DFT results

compound & symmetry & system & method & remark & result \\
\hline
MgYAuCu & - & (110) film, about 7 Å thick & DFT-r2SCAN & doubtful & DOS near E$_F$ (about ±0.2 eV) 0.493 states/eV per atom \\
tetragonal CuAg$_2$SbTe$_4$(100) & I$\bar{4}$2m & 12.4-Å-thick slab & DFT-r2SCAN & - & DOS near E$_F$ (about ±0.2 eV) 0.438 states/eV per atom \\
tetragonal Al$_4$V$_5$(110) & I4/mmm & 18.4-Å-thick slab & HISS & - & DOS near E$_F$ (about ±0.2 eV) 0.449 states/eV per atom \\
CuNi$_2$Co$_2$ & - & (10-10) film, ca. 8 Å thick, in the ordered crystal's own setting, outermost Ni sites occupied by Pt & DFT-HSE06 & - & DOS near E$_F$ (about ±0.2 eV) 0.237 states/eV per atom; spin polarisation of the electronic states near the Fermi level -7.84 %; highest spin magnetic moment among all atomic sites 2.248 μ_B \\